RbH2SI [Pmma]; r2SCAN; volume: 33 Å³ per atom
FePt2Ni [Cmmm]; SevenNet-0 (machine-learned potential); volume: 14 Å³ per atom
CsLiS [P-6m2, hexagonal]; PBEsol+D3(BJ); volume: 25 Å³ per atom
MoO6Sc2 [I-42m, tetragonal]; PBEsol; volume: 12 Å³ per atom
Ga6SSe5 [P3m1, trigonal], at 1.5 GPa; LDA; volume: 22 Å³ per atom
BY2 [R-3m, rhombohedral]; HSE06; volume: 27 Å³ per atom
Ba2LaLuP4Pd4 [C2/m, monoclinic]; HSE06; volume: 22 Å³ per atom
ZnPb4SSe4 [Imm2]; LDA; volume: 26 Å³ per atom
AsP3Se2Te4 [Cm, monoclinic]; optB86b-vdW; volume: 25 Å³ per atom
PbSi3Sn6 [R3m, rhombohedral]; PET-OMAD-S (machine-learned potential); volume: 30 Å³ per atom
ZrNiSi [Imma]; PBEsol; volume: 14 Å³ per atom
BiIrTe [Pca2_1, orthorhombic]; BEEF-vdW; volume: 25 Å³ per atom